According to HSE06, Cd_Al (14-fold site) in tetragonal Al3Ni2Pt (P4/mmm, no. 123) (1/12 substitution) (remark: doubtful: it includes the strain energy of another functional's geometry) has a ΔE_sub of 1.50 eV.
At the optPBE-vdW level, O_S in rhombohedral HfCuNS (R-3m, no. 166) (1/8 substitution) shows a ΔE_sub of -1.18 eV.
At the LDA level, Cu_Ni (site 1 of 2) in rhombohedral Ni4CaO8 (R-3m, no. 166) (1/8 substitution) (remark: doubtful: it includes the strain energy of another functional's geometry) shows a ΔE_sub of 1.10 eV.
At the LDA level, Sn_In (next to 1 As and 3 Sb) in trigonal ordered In0.5Al0.5As0.5Sb0.5 (P3m1, no. 156) (1/8 substitution) (remark: doubtful: it includes the strain energy of another functional's geometry) shows a ΔE_sub of 0.65 eV.
According to r2SCAN, Ni substituting for Zn in La2Rh4ZnGa3 (P-4m2) (1 in 4) has a ΔE_sub of 0.95 eV.
At the HSE06 level, In substituting for Ga in NiGa4Al (I4/mcm) (1 in 16) (remark: doubtful: it includes the strain energy of another functional's geometry) shows a ΔE_sub of 0.44 eV.
At the MACE-MPA-0 (machine-learned potential) level, P_O (5-fold site) in trigonal Ru2Ba3KO9 (P-3m1, no. 164) (1/18 substitution) (remark: not the ground state) shows a ΔE_sub of 3.71 eV.
At the PET-OMAD-S (machine-learned potential) level, Rh_Ti in AlB2-type TiB2 (1/8 substitution) shows a ΔE_sub of 4.21 eV.
At the HSE06 level, Ta substituting for Nb in Nb3Cr3C (Fd-3m) (1 in 12) shows a ΔE_sub of -0.24 eV.
At the PBEsol level, Hf_Ti in γ-AlTi (1/16 substitution) shows a ΔE_sub of 0.19 eV.
At the MACE-MPA-0 (machine-learned potential) level, Pd substituting for Al in fluorite-type PtAl2 (Fm-3m) (1 in 16) shows a ΔE_sub of 1.20 eV.
According to HSE06, Zr substituting for Th (8-fold site) in Th5Pb3 (P63/mcm) (1 in 20) has a ΔE_sub of 0.29 eV.